DFT results

## Si0.5Ge0.5(100)-(2×1), with one H on each dimer atom, then modified (added HCl: 4.9 per nm²), recoil ejection of SiHCl2 from the surface, kick along the outward normal to the group SiHCl2 as a whole, which has 1 Si-Ge bond to the surface and whose Si lies 2.42 Å below the highest atom, 1.22 nm² cell at 0 K, one trajectory after a recoil of 2.918 eV
r2SCAN molecular dynamics results
remark: may be off, as the trajectory didn't conserve energy well
atomic-sphere magnetic moment of the SiHCl₂ group at t = 22.79 fs: 0.00 Bohr magnetons
atomic-sphere magnetic moment of the SiHCl₂ group at t = 49.19 fs: 0.00 Bohr magnetons
atomic-sphere magnetic moment of the SiHCl₂ group at t = 82.19 fs: 0.00 Bohr magnetons
atomic-sphere magnetic moment of the SiHCl₂ group at t = 132.79 fs: 0.35 Bohr magnetons
atomic-sphere magnetic moment of the SiHCl₂ group at t = 220.79 fs: 0.45 Bohr magnetons
atomic-sphere magnetic moment of the SiHCl₂ group at t = 352.79 fs: 0.46 Bohr magnetons